Calculated properties

Task: estimate the SOGGA11 result for SrAu2Ga (R-3m).
Answer: electronic DOS in a window of about ±0.2 eV centered on the Fermi energy 0.414 states/eV per atom and mean magnitude of the group velocity on the Fermi surface 8.908 10⁵ m/s

Task: estimate the r2SCAN+rVV10 result for orthorhombic copper germanium sulphide (Imm2) (under uniaxial strain of +2.4% in the [001] direction, other dimensions fixed).
Answer: electronic DOS in a window of about ±0.2 eV centered on the Fermi energy 0.061 states/eV per atom, E<sub>strain</sub> 3.605 meV atom⁻¹ and uniaxial stress σ (positive in tension) 2.630 GPa

Q: What does DFT-LDA give for cubic yttrium zirconium fluoride YZrF<sub>6</sub> (Fm-3m) (uniaxial strain ε = +1.5% along [110])?
A: The electronic DOS in a window of about ±0.2 eV centered on the Fermi energy is 0.871 states/eV per atom.

Q: What does HISS give for Zr2InAl (P4/mmm) (+0.5% biaxial strain in the (100) plane)?
A: The electronic DOS in a window of about ±0.2 eV centered on the Fermi energy is 0.470 states/eV per atom, the mean magnitude of the group velocity on the Fermi surface is 5.587 10⁵ m/s, the E<sub>strain</sub> is 0.821 meV atom⁻¹ and the mean in-plane normal stress in the tension-positive convention is 1.238 GPa.

Q: What does r2SCAN meta-GGA give for tetragonal intermetallic LaPtSn<sub>3</sub> (I4mm)?
A: The electronic DOS in a window of about ±0.2 eV centered on the Fermi energy is 0.272 states/eV per atom.

Q: What does DFT (PBEsol) give for trigonal Hf<sub>2</sub>SnSe<sub>4</sub>Te<sub>2</sub> (P3m1)?
A: The electronic DOS in a window of about ±0.2 eV centered on the Fermi energy is 0.189 states/eV per atom.

Task: estimate the DFT (PBEsol) result for PtNiGe2Si2 (R-3m) (+2.4% uniaxial strain along [0001]).
Answer: electronic DOS in a window of about ±0.2 eV centered on the Fermi energy 0.350 states/eV per atom, E<sub>strain</sub> 1.460 meV atom⁻¹ and uniaxial stress σ (positive in tension) 1.500 GPa

Task: estimate the DFT-LDA result for monoclinic cobalt platinum selenide CoPtSe<sub>4</sub> (P2/m) (uniaxial strain ε = -1.5% along [010]).
Answer: electronic DOS in a window of about ±0.2 eV centered on the Fermi energy 0.374 states/eV per atom

Q: What does SOGGA give for RuNi4Al5 (P4/mmm)?
A: The electronic DOS in a window of about ±0.2 eV centered on the Fermi energy is 0.455 states/eV per atom.

Task: estimate the optB88-vdW result for Pd3InCu2 (P-3m1).
Answer: electronic DOS in a window of about ±0.2 eV centered on the Fermi energy 0.536 states/eV per atom

Q: What does r2SCAN meta-GGA give for CdPd2Cu (Fm-3m) (on the lattice of ZnPd2Cu)?
A: The electronic DOS in a window of about ±0.2 eV centered on the Fermi energy is 0.186 states/eV per atom and the mean magnitude of the group velocity on the Fermi surface is 9.641 10⁵ m/s.

Q: What does DFT (PBEsol) give for L12 TiIr3 (Pm-3m) (+1% biaxial strain in the (111) plane)?
A: The electronic DOS in a window of about ±0.2 eV centered on the Fermi energy is 0.686 states/eV per atom, the mean magnitude of the group velocity on the Fermi surface is 4.800 10⁵ m/s, the E<sub>strain</sub> is 6.403 meV atom⁻¹ and the mean in-plane normal stress in the tension-positive convention is 7.046 GPa.